Calculated properties

r2SCAN run on ZnGa2Al4 [P2_1/m] finished: electronic density of states at the Fermi level N(EF) = 0.37 per eV per atom
r2SCAN run on LaRu2GeP [I4mm] finished: electronic density of states at the Fermi level N(EF) = 0.46 per eV per atom
r2SCAN+U+rVV10 run on Mn2H2I7 [P1] finished: electronic density of states at the Fermi level N(EF) = 0.18 per eV per atom
r2SCAN run on Ag2AuGa [Pnma] finished: electronic density of states at the Fermi level N(EF) = 0.23 per eV per atom
r2SCAN run on Sc4Cr2Ga3C3 [C2/c] finished: electronic density of states at the Fermi level N(EF) = 0.31 per eV per atom
r2SCAN run on Ti4Mo2C3Sb3 [C2/c] finished: electronic density of states at the Fermi level N(EF) = 0.45 per eV per atom
r2SCAN run on ScRhCuSi2 [I-4m2] finished: electronic density of states at the Fermi level N(EF) = 0.60 per eV per atom
r2SCAN run on Ca2AgAu6 [P-3m1] finished: electronic density of states at the Fermi level N(EF) = 0.46 per eV per atom
r2SCAN+rVV10 run on BaPtAs2 [Cm] finished: electronic density of states at the Fermi level N(EF) = 0.11 per eV per atom
r2SCAN run on Pd4Cu3Ag [P4/mmm] finished: electronic density of states at the Fermi level N(EF) = 0.38 per eV per atom
r2SCAN run on ZrRhCu [Cmcm] finished: electronic density of states at the Fermi level N(EF) = 0.64 per eV per atom
r2SCAN run on Hf3Nb3Ru10B4 [Amm2] finished: electronic density of states at the Fermi level N(EF) = 0.22 per eV per atom
r2SCAN run on Ti3PdPt2In2Al [Amm2] finished: electronic density of states at the Fermi level N(EF) = 0.20 per eV per atom
r2SCAN run on La2Rh2Zn [P4/mbm] finished: electronic density of states at the Fermi level N(EF) = 0.63 per eV per atom
r2SCAN run on Ni2PdZn8 [C2/m] finished: electronic density of states at the Fermi level N(EF) = 0.25 per eV per atom
r2SCAN+rVV10 run on La6As5Se [C2/m] finished: electronic density of states at the Fermi level N(EF) = 0.21 per eV per atom
r2SCAN run on CoPd5P [P4/mmm] finished: electronic density of states at the Fermi level N(EF) = 0.28 per eV per atom
r2SCAN run on AgMg5S6 [C2/m] finished: electronic density of states at the Fermi level N(EF) = 0.36 per eV per atom
r2SCAN run on LaRh2Si2 [P4/nmm] finished: electronic density of states at the Fermi level N(EF) = 0.60 per eV per atom
r2SCAN run on Zr8Ti [I4/mmm] finished: electronic density of states at the Fermi level N(EF) = 1.47 per eV per atom
r2SCAN+rVV10 run on NaAuSnTe2 [P2/c] finished: electronic density of states at the Fermi level N(EF) = 0.088 per eV per atom
r2SCAN run on RhCu4Zn [C2/m] finished: electronic density of states at the Fermi level N(EF) = 0.36 per eV per atom
r2SCAN run on Pt3In2Si [Cmcm] finished: electronic density of states at the Fermi level N(EF) = 0.29 per eV per atom
r2SCAN+rVV10 run on NiAu2Sb6 [P-31m] finished: electronic density of states at the Fermi level N(EF) = 0.37 per eV per atom